Computed values

antimony selenoiodide (SbSeI) (#62), under biaxial strain of +0.75% in the (001) plane; PET-MAD-S 1.6+D3(BJ) (machine-learned potential); strain energy Es 0.400 meV atom⁻¹; half-trace of the in-plane stress tensor (compression negative) 0.262 GPa